Simulation summary

- SrZrSi (Cmcm): r2SCAN meta-GGA density 4.00 g/cm³, E<sub>hull</sub> (compound itself excluded from the hull) 256 meV/atom, cohesive energy 4.47 eV/atom, density of states at the Fermi level 0.67 per eV per atom